formula	system	functional	remark	d_1,2 (cation layers numbered from the higher-E_vac surface) [angstrom]	d_2,3 (cation layers numbered from the higher-E_vac surface) [angstrom]	d_3,4 (cation layers numbered from the higher-E_vac surface) [angstrom]	d_4,5 (cation layers numbered from the higher-E_vac surface) [angstrom]
antipolar Pbca Hf0.5Zr0.5O2 (211) slab in vacuum (5 cation layers)	indexed on a 10.0 × 5.2 × 5.1 Å cell, Hf and Zr in alternate planes, with 4 × (O replaced by 2 F) on each face per 90 Å² cell	r2SCAN+rVV10	not checked against measurements	2.945	2.944	2.943	2.946